Task: estimate the DFT-r2SCAN result for tetragonal Ti2CrN3 in I4/mmm.
Answer: mass density 5.65 g/cm^3, decomposition energy ΔE_d (compound minus competing phases) 28 meV/atom, cohesion energy 6.09 eV/atom and DOS at the Fermi level 0.39 per eV per atom

Task: estimate the DFT-r2SCAN result for monoclinic Sn8Nb13Hf5C12 in P2/m.
Answer: mass density 9.27 g/cm^3, decomposition energy ΔE_d (compound minus competing phases) 35 meV/atom, cohesion energy 6.73 eV/atom and DOS at the Fermi level 0.48 per eV per atom